Computed values

Q: What does DFT-LDA give for BaTiO$_{3}$ in the perovskite structure with 2 La and 2 Sc substituting for Ba and Ti, respectively, per 8 f.u. (single SQS, relaxed to zero stress) (remark: not checked against measurements)?
A: The total energy relative to the perovskite end members (0.75 BaTiO$_{3}$ + 0.25 LaScO$_{3}$) is 21.6 meV per formula unit.